{"compound": "Au2Pd3Sn2", "space_group": "C2/m", "system": "(001) surface, 13.0 Å film", "method": "r²SCAN+SOC", "remark": "doubtful: it includes the strain energy of another functional's geometry", "surface energy [J/m²]": 0.87}